Calculated properties

r2SCAN gives the (1 1 0) Ir3Se2Te4 surface [C2/m] (t_film = 15.4 Å) a surface energy of 1.14 J/m².

HISS gives the (0 1 0) Rh2CuAl8 surface [C2/m] (t_film = 20.4 Å) (remark: doubtful: it includes the strain energy of another functional's geometry) a surface energy of 1.19 J/m².